Simulation summary

Task: estimate the r2SCAN meta-GGA result for a neutral Sr-site vacancy in SrPdP in P-6m2 (supercell of 24 atoms).
Answer: density of states within about 0.4 eV of the Fermi level 0.537 states/eV per atom

Task: estimate the HISS result for a neutral Al-site vacancy (14-fold site) in Mn2Al5 in R-3m (supercell of 28 atoms).
Answer: density of states within about 0.4 eV of the Fermi level 0.295 states/eV per atom